HSE06-D3(BJ)//r2SCAN+rVV10 run on HfF4(-111), reaction Hf(C2H5)* + F* + C2H6(g) → Hf(C2H5)2* + HF(g) at a top Hf atom (originally bonded to 6 F), 1.78 nm² cell (remark: not checked against measurements) finished: reaction energy of the ligand's uptake = 2.32 eV
HSE run on wurtzite gallium nitride [P63mc], Ca replacing Ga paired with Mg replacing Ga, charge -1, spin 1/2, about Cs symmetry, nucleus: Ga with 4 N at 1.94 to 1.95 Å, 3.35 Å from the atom with the most spin finished: quadrupole coupling eQVzz/h of ⁶⁹Ga = 4.03 MHz, field-gradient asymmetry η = 0.15, net spin on the atom (in its Voronoi cell) = -0.002 electrons, net s spin on the atom (in its PAW sphere) = -0.001 electrons, net p spin on the atom (in its PAW sphere) = -0.001 electrons